{"formula": "Pt2CuAl", "sg": "I-4m2, tetragonal", "xc": "AM05", "volume [Å³ per atom]": 14}
{"formula": "rhombohedral bismuth", "sg": "R-3m, rhombohedral", "case": "pressure: 2 GPa", "xc": "PBE", "remark": "doubtful", "density of states within about 0.2 eV of the Fermi level [states/eV per atom]": 0.063}
{"formula": "InGaN2", "sg": "P-4m2, tetragonal", "case": "under biaxial strain of -2% in the (110) plane", "xc": "GFN1-xTB (tight binding)", "energy relative to the unstrained cell [meV/atom]": 4.429, "mean in-plane stress, positive in tension [GPa]": -2.418}
{"formula": "rhombohedral barium titanate", "case": "pressure: 7.5 GPa", "xc": "GLLB-SC", "calculated smallest direct gap [eV]": 4.032, "measured": "BaTiO3 (tetragonal, P4mm) at ambient pressure: smallest direct gap 3.05 eV (single crystal, 298 K, from k^2 extrapolation, optical absorption edge)"}
{"formula": "ZrPtGe", "sg": "F-43m, cubic", "xc": "LDA", "mean electron mass [electron masses]": 1.12}
{"formula": "Os", "sg": "P63/mmc", "case": "at 6 GPa", "xc": "PBEsol", "resistivity at 300 K [μΩ cm]": 6, "measured": "Os (hexagonal close packed, P63/mmc) at ambient pressure: resistivity 9.5 μΩ cm (293 K)"}
{"formula": "Li4HCl3", "sg": "Pm-3m, cubic", "xc": "PET-OMAD-S (machine-learned potential)", "elastic Debye temperature [K]": 478.5}
{"formula": "InAlPAs", "sg": "P3m1, trigonal", "xc": "HSE06@PBE", "calculated smallest direct gap [eV]": 1.974}